Calculated properties

We ran r2SCAN with semicore states on an O atom (bonded to 1 Ga and 2 Zn at 1.81 to 1.94 Å) in amorphous In-Ga-Zn oxide (In:Ga:Zn = 1:3:6) (defect-free, quenched sample 4) (remark: such values missed their lab check; a learned potential made the glass) and found that its electric quadrupole coupling constant C_Q of the O-17 nucleus is 4.03 MHz. We ran r2SCAN on Hf0.5Zr0.5O2 (polar orthorhombic, Pca2_1) co-doped with Al on 6.25% and Si on 3.12% of cation sites, with charge-compensating vacancies on 1.56% of the O sublattice (relaxed lattice parameters and positions (zero stress), one Zr15Hf14Al2SiO63 SQS, no configurational averaging) (remark: the polar phase is strongly distorted) and found that its εr^S (static, mean) is 28.5, its static dielectric constant along the long a axis at fixed strain is 19.9, its clamped static relative permittivity along b is 28.8 and its static dielectric constant parallel to the polarization axis c at constant strain is 36.8. When the H interstitial in c-boron nitride (N_defect = 1e20 cm^-3, charge state -1, free-carrier scattering omitted) is calculated with HSE06 (partly with r2SCAN force constants) + T-matrix and Boltzmann transport (remark: the same calculation in r2SCAN missed its lab check on dopants that give free carriers; the defect's scattering is probably a little low), the phonon heat conductivity at a temperature of 200 K is 931 W/(m·K), the phonon heat conductivity at a temperature of 400 K is 370 W/(m·K) and the phonon heat conductivity at a temperature of 600 K is 295 W/(m·K). We ran optB88-vdW//rev-vdW-DF2 on the reaction cyclo[CH(SiH3)CHCHCHCH]* → (Cp)* + SiH3* on Si-terminated TaSi2(10-12) (remark: the same calculation in rev-vdW-DF2 missed its lab check; an adsorbed state has a lower form, perhaps behind a barrier) and found that its forward activation barrier from the adsorbed reactant is 0.42 eV. We ran PBEsol on r2SCAN+rVV10 geometries on rutile TiO2 with 2 Al_Ti and 1 V_O per 8-f.u. cell (lowest arrangement found, (110) film strained 50% of the way to the lattice of SnO2, space group P1, the ideal rutile cell's axes a ≤ b) (remark: this method missed its lab check) and found that its electronic dielectric constant along a is 5.69, its electronic dielectric constant ε∞ along b is 5.73 and its high-frequency dielectric constant along c is 6.18. We ran RPBE ΔSCF on r2SCAN+rVV10 geometries on an N atom (bonded to 2 C and Zr) of intact adsorbed Zr(NMe2)4 on uncovered (110) face of molybdenum (coverage = 0.89/nm2) (remark: its lab check passed, but had no case like this; the hole is probably overscreened in this small cell; a charge-transfer final state, so the main line may lie higher) and found that its EB(N 1s) (EF = 0, calibrated to one experimental line) is 398.18 eV. When the etch step (*Si)2SiF2 + HCl(g) → (*Si)SiClF2 + *SiH (HCl breaking the Si-Si back bond; once the site has reacted with 1 F2) on (2×1) Si(100) with one fluorine atom chemisorbed on each atom of the surface dimers (computational cell spanning 1.18 nm² in the surface plane) is calculated with HSE06-D3(BJ)//r2SCAN+rVV10 (remark: r2SCAN+rVV10 missed its lab check on barriers), the E_act (adsorbed reactants → TS) is 1.84 eV, the transition state energy ETS referenced to the free reactants is 1.65 eV, the Ea,rev is 2.32 eV and the overall barrier height (largest energy of any state relative to any preceding state) is 1.84 eV. When the reaction Ta(N(CH3)2)(NH)* → Ta(N(CH3)2)N* + H* on N-terminated ε-TaN(10-11) is calculated with RPBE//rev-vdW-DF2, the forward activation barrier from the adsorbed reactant is 0.42 eV. When the gas-phase ion-pair formation e⁻ + HfCpCl → HfCl⁺ + Cp⁻ + e⁻ is calculated with B2GP-PLYP-D3(BJ)//ωB97X-D3(BJ) (remark: not checked against measurements; a ground state's spin is unsure), the 0 K thermochemical threshold energy is 9.89 eV. We ran r2SCAN ΔSCF on r2SCAN+rVV10 geometries on a surface Al atom (bonded to F and 4 O, and to F of the adsorbate; 1.7 Å below the adsorbate-free surface's top heavy atom) beside intact adsorbed HF on Al2O3 (amorphous, 7.2 surface F per nm²) (coverage = 0.90/nm2) (remark: its lab check passed, but had no case like this; one small patch, and a learned potential made the glass; the surface is metastable, as it has a lower form; at best metastable, as a reacted form is lower; a bond of the surface opens) and found that its Al 2p3/2 binding energy shift relative to the substrate peak is 0.95 eV, its Al 2p3/2 core-level shift excluding final-state screening, relative to the same line of the substrate is 0.63 eV and its Al 2p3/2 core-level shift from the substrate line (final-state part only) is 0.32 eV. We ran HSE06 ΔSCF on r2SCAN geometries on an O atom (neighbours In at 2.17 Å (which has 5 O), In at 2.19 Å (6 O), In at 2.26 Å (5 O), In at 2.28 Å (5 O)) in amorphous oxide of In and Zn in the atomic ratio 5:1 (pristine structure from quench run 1) (remark: not checked against measurements; a learned potential made the glass) and found that its O 1s chemical shift in binding energy, referenced to the average of all O sites in the defect-free film is 0.29 eV. We ran LAK on r2SCAN geometries on 4H-SiC (P63mc) with a substitutional Bi concentration of 1.0×10²¹/cm³ (2.08% of Si lattice sites) (ordered neutral k-site dopants, 4 C neighbors, undoped-host lattice (r2SCAN), site sym. 3m, w/o SOC) (remark: not checked against measurements; another form is close in energy, and other methods may prefer it; one dopant per cell can't show mixed charge states) and found that its host-band free-carrier count per dopant is 0.00.